Simulation summary

Formula; Space group; Theory; E_form [eV atom⁻¹]
BCaIr₂P; I4mm; PET-OMat-S (machine-learned potential); -0.7